First-principles data

| crystal | symmetry | system | functional | ionization energy [eV] |
|---|---|---|---|---|
| SbAs3Te6 | P21/m | (10-2) surface, ending in Te over SbTe, from the bulk band edges | DFT-HSE06 | 4.85 |
| weberite-type La<sub>3</sub>NbO<sub>7</sub>(110) slab | Pnma, #62 | outermost layer half a layer of O, subsurface O, O, 2 O, 2 O, 2 La, La<sub>2</sub>Nb<sub>2</sub>, 2 La, 2 O, 2 O, O, O, 2 O and O, from the bulk band edges | DFT-r2SCAN | 6.15 |
| C7H7NO5U | P-1 | (01-1) surface, ending in H (out of CH) over H, C, half a plane of C, H, C, O, C (out of CH) and HN, from the bulk band edges | r2SCAN+rVV10 | 6.22 |
| Zn4P6N12S | I-43m | (211) surface, ending in half a plane of N over N and 3 Zn, from the bulk band edges | DFT-r2SCAN | 7.22 |
| Ba5Nb4O15 | P-3m1 | (01-11) surface, ending in Ba over O, from the bulk band edges | DFT-HSE06 | 5.57 |
| LiSr<sub>2</sub>Al(CN<sub>2</sub>)<sub>4</sub>(11-1) slab | C2/c, #15 | outermost layer LiAl, subsurface 3 N, from the bulk band edges | DFT-r2SCAN | 6.62 |
| olivine-type Ca<sub>2</sub>SnS<sub>4</sub>(121) slab | - | outermost layer S, subsurface 2 S, from the bulk band edges | r2SCAN+rVV10 | 6.50 |
| AgGaSeS(11-1) slab | Cc, #9 | outermost layer Ag, subsurface S, from the bulk band edges | DFT-HSE06 | 6.09 |
| niocalite Ca<sub>7</sub>NbSi<sub>4</sub>O<sub>17</sub>F(010) slab | - | outermost layer half a layer of O, subsurface O, 2 O (out of 3 O), half a layer of O and Si, from the bulk band edges | DFT-r2SCAN | 8.19 |
| 3R delafossite YCuO<sub>2</sub>(11-20) slab | - | outermost layer YCuO<sub>2</sub>, subsurface YCuO<sub>2</sub>, from the bulk band edges | DFT-HSE06 | 4.75 |
| LuYO2(O2) | Cm | (010) surface, ending in LuYO2(O2) over LuYO2(O2), from the bulk band edges | DFT-HSE06 | 5.62 |
| AgGaS2 | Pna21 | (010) surface, ending in S over AgGa, from the bulk band edges | DFT-r2SCAN | 6.16 |
| trigonal bismuth trifluoride(10-11) slab | - | outermost layer F, subsurface half a layer of F, half a layer of F and Bi, from the bulk band edges | DFT-HSE06 | 9.24 |
| ordered ZnSe<sub>0.75</sub>S<sub>0.25</sub>(10-116) slab | R3m, #160 | outermost layer Zn<sub>4</sub>Se<sub>3</sub>S, subsurface Zn<sub>4</sub>Se<sub>3</sub>S, from the bulk band edges | DFT-HSE06 | 6.29 |
| Ba<sub>3</sub>GeO<sub>5</sub>(100) slab | I4/mcm, #140 | outermost layer Ba, subsurface 2 O, from the bulk band edges | DFT-r2SCAN | 3.43 |
| thallium fluoride(100) slab | Pbcm, #57 | outermost layer Tl, subsurface F, from the bulk band edges | r2SCAN+rVV10 | 5.83 |
| CaIn<sub>2</sub>HfO<sub>6</sub>(01-12) slab | R3, #146 | outermost layer 2 O, subsurface CaHf, from the bulk band edges | DFT-HSE06 | 6.37 |
| MgZrNi2Bi2 | I-42d | (101) surface, ending in half a plane of Ni over MgBi, from the bulk band edges | DFT-r2SCAN | 3.95 |
| half-Heusler yttrium palladium bismuthide(100) slab | - | outermost layer half a layer of Pd, subsurface YBi, from the bulk band edges | DFT-HSE06 | 3.57 |
| SrRhTeO<sub>6</sub>(10-10) slab | P312, #149 | outermost layer half a layer of SrO<sub>2</sub>, subsurface Te, from the bulk band edges | DFT-r2SCAN | 4.90 |
| Cd2ZnO3 | Imm2 | (010) surface, ending in Cd over O, from the bulk band edges | DFT-HSE06 | 6.40 |
| Ba<sub>2</sub>LaAlTe<sub>5</sub>(010) slab | Cmc2<sub>1</sub>, #36 | outermost layer LaTe, subsurface Te, from the bulk band edges | DFT-HSE06 | 5.25 |
| barium magnesium fluoride(001) slab | Cmcm, #63 | outermost layer half a layer of F, subsurface BaMgF, from the bulk band edges | DFT-HSE06 | 9.72 |
| Bi<sub>2</sub>Fe<sub>2</sub>Ga<sub>2</sub>O<sub>9</sub>(010) slab | Pbam, #55 | outermost layer Bi, subsurface 2 O and Ga, from the bulk band edges | DFT-HSE06 | 6.35 |